Calculated properties

Mn2Fe3As4 in No. 84; r2SCAN; density: 6.79 g/cm³; energy above competing phases: 50 meV/atom; cohesive energy: 3.74 eV/atom; states at Fermi level: 0.33 per eV per atom
CaCoN in No. 131; r2SCAN; largest atomic moment: 1.40 μB; magnetisation: 0.00 T; lead of parallel spins over the best other order: -241 meV per magnetic atom